Calculated properties

formula & space group & case & functional & remark & result & observed \\
\hline
AlGaV2Se8 & C2 & - & PBE0 & doubtful: it includes the strain energy of another functional's geometry & energy of mixing from GaVSe4 and AlVSe4 in the I-4 structure -0.359 meV/atom & - \\
PbSnTe3 & R3m & (11-20) slab, slab thickness = 6.5 Å & optB88-vdW & doubtful: it includes the strain energy of another functional's geometry & surface energy 0.42 J/m² & - \\
α-WB & I41/amd & (110) surface, 4.4 Å film & DFT (r2SCAN) & - & work function 4.63 eV & - \\
cubic gallium(III) arsenide & - & (1 1 0) slab, slab thickness = 6.0 Å & PBE+D3(BJ) & - & electron affinity 4.69 eV & electron affinity = 4.07 eV (single crystal, (110) face, photoelectric threshold minus gap) \\
CsCdF3 & R-3m & Au substituting for Cd, under +3% of biaxial strain in the (111) plane (on the ordered crystal's own axes), 25% Au & DFT-PBE & - & lattice constant a 6.642 Å; lattice constant c 7.805 Å; mean distance from the doped site to its 6 nearest neighbours 2.333 Å; change in volume per atom 1.424 % & - \\
ordered Ge0.5Si0.5C & P3m1 & neutral carbon vacancy (VC) (next to 1 Ge and 3 Si), -1% biaxial (0001) strain, 32-atom supercell, elemental reference states & MACE-MPA-0 (machine-learned potential) & - & formation energy 2.87 eV & - \\
AlBN2 & P3m1 & (11-20) slab, slab thickness = 12.8 Å & HSE06@PBE & - & calculated smallest direct gap 3.089 eV & - \\
AlPdScZn & F-43m & - & PET-OMAD-S (machine-learned potential) & - & longitudinal speed of sound in a polycrystal 4.983 km/s; transverse speed of sound in a polycrystal 2.357 km/s; elastic Debye temperature 315.5 K & - \\
Au3Na2 & Immm & - & DFT-PBE & - & lowest optical phonon at the zone centre (negative if imaginary) 37.56 cm⁻¹ & - \\
ordered Sn0.5Ge0.5N & Ima2 & (0 1 0) slab, slab thickness = 11.5 Å & HSE06@PBE & - & electron affinity 3.58 eV & - \\
As2Ga2InSb & P3m1 & neutral antimony vacancy (VSb), 24-site supercell, all Δμ = 0 relative to the elemental phases & DFT (LDA) & - & formation energy 2.62 eV & - \\
ordered InSe0.5S0.5 & P-3m1 & nanosheet, N = 3 layers & HSE06@PBE & - & calculated band gap 1.60 eV & - \\